Computed values

Within vdW-DF3-opt2, magnesite (magnesium carbonate) (-4.5% strain applied along the [1-100] axis) is found to have a computed bandgap of 4.97 eV. Cd2Hg3Zn3Se8 in P3m1, No. 156 was studied in HSE06, where its computed bandgap equals 0.72 eV. Within HSE06, Si in P21/m (at 6 GPa) is found to have a computed bandgap of 0.75 eV. As measured, Si (α) at ambient pressure has a band gap of 1.1 eV. GaAl2N2P in Cm (+2.4% biaxial strain in the (100) plane) was studied in WC, where its computed bandgap equals 0.37 eV. Within HSE06, GaAlB2N4 in Pm, No. 6 (biaxially strained by -1.5% in the (010) plane) is found to have a computed bandgap of 5.49 eV. Y2ScInN4 in Cmmm, No. 65 (-2% strain applied along the [010] axis) was studied in HSE06, where its computed bandgap equals 1.84 eV. Within mBEEF, Hf4GeSn3 in P-43m, No. 215 (same cell size and shape as Pb4GeSn3) is found to have a computed bandgap of 0.41 eV. Si2GeSn in Fmm2 was studied in HSE06, where its computed bandgap equals 0.37 eV. Within HSE06, HfSnO4 in Cmmm, No. 65 (at a pressure of 3 GPa) is found to have a computed bandgap of 4.28 eV. Within vdW-DF, NaAuO2 in C2/m is found to have a computed bandgap of 0.93 eV. Within HSE06, Si2N2O in Cmc21 (-0.8% biaxial strain in the (100) plane) is found to have a computed bandgap of 6.69 eV. Within HISS+SOC, Mg2Cu3Sb in P-3m1, No. 164 is found to have a computed bandgap of 0.00 eV. Within LDA, AuCdI3 in C2/m, No. 12 is found to have a computed bandgap of 0.76 eV. Within HSE06, Sc3GeSe2 in Immm, No. 71 (+3% strain applied along the [100] axis) is found to have a computed bandgap of 0.00 eV. Within HSE06, Ti2Cu3Ga in R-3m, No. 166 is found to have a computed bandgap of 0.00 eV. Within HSE06, α-anhydrous cadmium sulfate (at a pressure of 4 GPa) is found to have a computed bandgap of 5.43 eV.